Simulation summary

Task: estimate the r2SCAN result for WPt2Ni in I4/mmm.
Answer: lattice parameter a 3.806 Å, c-axis lattice parameter 7.761 Å, density 18.69 g/cm^3, avg. NN distance r_NN 2.691 Å and shortest interatomic contact 2.691 Å

Task: estimate the rMS-RPBEl result for the (010) surface of MgCd3HgTe5 in Cm (9.2 Å film).
Answer: computed band-gap energy 1.61 eV

Task: estimate the HSE06 result for Bi2SSe2(001) surface in Pnma, orthorhombic (17.3 Å film).
Answer: computed min. direct gap 1.782 eV

Q: What does PBEsol give for ScRh3(311) surface in Pm-3m, cubic (4.7 Å film)?
A: The DOS within ~0.2 eV of E_F is 1.652 states/eV per atom.

Q: What does r2SCAN give for Mg2Au3Ag3 in Immm?
A: The DOS within ~0.2 eV of E_F is 0.277 states/eV per atom.

Q: What does HSE06 give for a thin (010)-oriented layer of TiNiCu2 (about 8 Å thick (on the ordered crystal's own axes), with Pt for the outermost Cu) (remark: doubtful: the cells may differ in a second way, such as a distortion that only some of them made, so their differences needn't come from the stated change)?
A: The WF is 4.69 eV.

Task: estimate the r²SCAN+D3(BJ) result for Ta2Mo3S10 in Cm, monoclinic.
Answer: formation energy from the elements -1.15 eV per atom

Q: What does HSE06 give for a neutral Ga vacancy (next to 1 In and 3 Te) in a sheet of In2GaTeSe2 (36-atom cell, from the pure elements) (remark: doubtful: it includes the strain energy of another functional's geometry)?
A: The formation energy is 2.52 eV.